| crystal | symmetry | system | experiment | theory | remark | result |
|---|---|---|---|---|---|---|
| TaRu5Si4 | - | (101) film, about 9 Å thick (on the ordered crystal's own axes), with Co for the outermost Ru | - | HSE06 hybrid DFT | doubtful | work function 4.79 eV |
| Pb₂SnSeTe₂ | No. 1 | neutral Te vacancy (V_Te) (site 2 of 4), supercell of 24 atoms | - | optB88-vdW | - | calculated gap between filled and empty levels 0.000 eV |
| orthorhombic GdTiO₃(001) slab | - | 8.0 Å slab | - | r2SCAN meta-GGA | - | largest spin moment on one atom 6.819 μB |
| La₄AgZn₂Al | No. 166 | Sn-for-Al substitution (Sn_Al), substituted fraction x = 1/4 | - | GGA-PBEsol | - | substitution energy -0.83 eV |
| SrMoN₃ | No. 1 | - | - | r2SCAN meta-GGA | - | calculated widest gap near the Fermi level 0.834 eV; calculated gap between filled and empty levels 0.834 eV |
| BiF₃(0001) slab | No. 165 | 3.6 Å slab | - | r2SCAN meta-GGA | - | surface energy 0.42 J/m² |
| TaCoNiSi₃ | No. 160 | - | - | SOGGA | - | density of states within about 0.2 eV of the Fermi level 0.253 states/eV per atom |
| CuAlSTe(010) slab | No. 9 | 15.9 Å slab | - | HSE06 hybrid DFT | - | mean distance to the nearest neighbour 2.356 Å; distance between the film's outermost nuclei 15.04 Å; shortest distance between two atoms 2.248 Å |
| BeZn₂Te₂Se | No. 8 | - | - | PET-OMAD-S+D3(BJ) (machine-learned potential) | - | shear modulus (Hill average) 28.30 GPa; Young's modulus (Hill average) 73.49 GPa; highest zone-centre vibration of the computed cell 493.2 cm⁻¹; energy of mixing from BeZn2Te3 and BeZn2Se3 in the P3m1 structure 30.58 meV/atom; Poisson's ratio (Hill average) 0.298; longitudinal speed of sound in a polycrystal 4.183 km/s |
| KHI₂(100) slab | No. 140 | 3.9 Å slab | - | GGA-PBEsol | - | surface energy 0.12 J/m² |
| Ni₇Al | No. 225 | - | - | PBEsol+DMFT | - | largest lasting moment of a d shell in the paramagnet 0.224 μB; largest instantaneous moment of a d shell 1.036 μB |
| Ti₅WRu₄(101) slab | No. 123 | 9.0 Å slab | - | HSE12 | - | calculated band gap 0.00 eV |
| BaLaTe2 | R3m | neutral La-on-Ba antisite, 28-atom cell | - | HSE06 hybrid DFT | - | density of states within about 0.4 eV of the Fermi level 0.459 states/eV per atom |
| Ru₂IrCo(11-20) slab | No. 187 | 4.0 Å slab | - | HSE06 hybrid DFT | - | density of states within about 0.2 eV of the Fermi level 0.447 states/eV per atom; spin polarisation near the Fermi level 1.41 %; largest spin moment on one atom 2.245 μB |
| Ti₄RuFe₃ | No. 123 | - | - | GGA-PBEsol | - | elastic constant C33 419.9 GPa; elastic constant C44 76.98 GPa; Poisson's ratio (Hill average) 0.295; longitudinal speed of sound in a polycrystal 6.889 km/s; transverse speed of sound in a polycrystal 3.717 km/s; elastic Debye temperature 527.2 K |
| AuSnSb | P3m1 | - | - | AM05 | - | density of states within about 0.4 eV of the Fermi level 0.478 states/eV per atom |
| Au3Ag2In2 | C2/m | (100) surface, 5.9 Å film | - | r2SCAN meta-GGA | - | density of states within about 0.2 eV of the Fermi level 0.434 states/eV per atom |
| TaPd3 | Pmmn | - | - | GGA-PBEsol | - | lowest optical phonon at the zone centre (negative if imaginary) 99.47 cm⁻¹ |
| Y2ScAlO6 | P21/c | (010) surface, 5.5 Å film | - | HSE12 | - | calculated smallest direct gap 4.993 eV |
| Ba3Au4 | Immm | (010) surface, 11.7 Å film | - | r2SCAN meta-GGA | - | density of states within about 0.2 eV of the Fermi level 0.541 states/eV per atom |
| Ca₃SnSe₄(110) slab | No. 123 | 5.9 Å slab | - | SCAN+rVV10 | - | ionization energy 4.41 eV |
| Ca5TaN4F2 | Amm2 | neutral Ca vacancy (5-fold site), 36-atom cell | - | MS-PBEl | doubtful: a missing or small moment may come from starting with too little spin, or none | density of states within about 0.4 eV of the Fermi level 0.077 states/eV per atom |
| BaHfAs₂(11-20) slab | No. 194 | 8.0 Å slab | - | r2SCAN meta-GGA | - | calculated smallest direct gap 0.534 eV |
| YGe(100) slab | No. 62 | 15.8 Å slab | - | HSEsol | doubtful: it includes the strain energy of another functional's geometry | surface energy 1.74 J/m² |
| AgCdInSe₃ | No. 8 | - | - | r2SCAN meta-GGA | - | formation energy -0.60 eV per atom |
| YSi₃ | No. 139 | Ca-for-Y substitution (Ca_Y) (17-fold site), substituted fraction x = 1/8 | - | PBEsol+SOC | - | density of states within about 0.4 eV of the Fermi level 0.355 states/eV per atom |
| Y₅InSe₄(001) slab | No. 87 | 8.7 Å slab | - | r2SCAN meta-GGA | - | work function 3.03 eV |
| Pd₂InGa | No. 123 | - | - | GGA-PBEsol | - | lowest optical phonon at the zone centre (negative if imaginary) 78.84 cm⁻¹ |
| Y₂InSn₂(100) slab | No. 127 | 7.7 Å slab | - | DFT-LDA | doubtful: it includes the strain energy of another functional's geometry | surface energy 0.93 J/m² |
| Rh₂PdSb | No. 139 | Pt-for-Rh substitution (Pt_Rh), substituted fraction x = 1/16 | - | HSE06 hybrid DFT | - | density of states within about 0.4 eV of the Fermi level 0.596 states/eV per atom |
| In₂Te₃(10-11) slab | No. 167 | 6.1 Å slab | bulk In2Te3 (α, F-43m): band gap 1.1 eV (298 K) | HSEsol | - | calculated band gap 1.21 eV |
| Rb2Sb2Al2O7 | P-3m1 | - | - | HSEsol | - | calculated band gap 4.54 eV |